Computed values

HfO2 in the amorphous state, reaction Hf-O + H2S → Hf-SH + H-O of one molecule with one Hf-O bond, at one 2.08 Å bond picked for a low transition state and for a low product, with the attacked Hf bonded to 6 O, and the leaving O to 3 Hf at angles of 106° and 147° to the bond, with the molecule beside it, before it reacts; r²SCAN+rVV10 (remark: a learned potential made the glass; other bonds change too); Bader charge of the attacked Hf: 2.63 e; Bader charge of the leaving O: -1.31 e; Bader charge of the molecule's S: -0.39 e; Bader charge of the transferred H: 0.20 e